Computed values

When Y2Ir3Ge [P63/mmc] is calculated with DFT-r2SCAN (remark: metallic, and in good metals electrons carry most of the heat), the B/G ratio is 2.25, the longitudinal speed of sound is 4.72 km/s, the transverse speed of sound is 2.50 km/s, the Debye sound velocity v_D is 2.79 km/s, the T_Debye is 318 K and the lower limit of lattice thermal conductivity is 0.79 W/mK.

When the barium bismuth iron selenide Ba2BiFeSe5 [Pnma, no. 62] is calculated with r²SCAN+rVV10, the B/G ratio is 1.85, the longitudinal speed of sound is 3.12 km/s, the transverse speed of sound is 1.75 km/s, the Debye sound velocity v_D is 1.95 km/s, the T_Debye is 187 K and the lower limit of lattice thermal conductivity is 0.39 W/mK.